[r2SCAN+rVV10] polar orthorhombic (Pca21) ZrO2 with Lu on 3.12% of the cation sites and Nb on 3.12% of the cation sites, stress-free, one quasi-random Zr30LuNbO64 cell: mean Z* of Lu = 3.96 e, mean Z* of Zr = 5.38 e, mean Z* of Nb = 6.27 e, mean Z* of O = -2.68 e